First-principles data

[PET-MAD, anharmonic (SCPH) (on a structure that the potential relaxed and DFT didn't)] rhombohedral lithium copper molybdenum oxide Li₃CuMo₂O₈ (space group R-3m, No. 166), temperature: 300: lowest static phonon frequency in the supercell at 300 K (SCPH, machine-learned potential) = 40 cm-1, static-limit frequency of the lowest-lying mode that doubles the unit cell, from SCPH at 300 K with a machine-learned force field = 60 cm-1, static-limit frequency of the softest q = 0 optical phonon (if polar) at 300 K from SCPH with a machine-learned force field = 100 cm-1, anharmonicity measure σ^A at 300 K (SCPH, MLIP) = 0.22, SCPH phonon free energy at 300 K using a machine learning interatomic potential = 36.3 meV/atom, dynamical stabilization temperature (SCPH, machine-learned potential) = 0.0 K